Calculated properties

Zr3PbO2 (Immm)
functional: r²SCAN+rVV10
net magnetic moment: 0.00 μB/atom

Fe6TaTi (R-3m)
functional: DFT (r2SCAN)
largest atomic moment: 2.67 μB
magnetisation: 1.32 T
size of the spin polarisation at Fermi level: 18 %